According to DFT-r2SCAN, trigonal CaScPd2Ga2 in P-3m1 has a zz component of the Ga electric-field-gradient tensor in its principal axis system of 12.3 ×10²¹ V/m², an electric field gradient asymmetry η at the gallium nucleus of 0.00, a Ga quadrupolar coupling constant C_Q (absolute value) of 50.7 MHz and a maximum gallium nuclear quadrupole resonance (NQR) frequency of 25.3 MHz.